First-principles data

CaScBi (I4/mmm), (001) surface
functional: DFT (r2SCAN)
work function: 2.03 eV

TiPt8 (I4/mmm), (110) surface
functional: DFT (r2SCAN)
work function: 5.39 eV